Simulation summary

m-HfO2, Ba_Hf–H_i pair, charge 0, spin 1/2, about C1 symmetry, nucleus: Hf with 7 O at 2.00 to 2.77 Å, 2.77 Å from the atom with the most spin / r2SCAN on HSE06 geometries (remark: this charge is never the stable one) / net spin within the atom's Voronoi cell: -0.008 electrons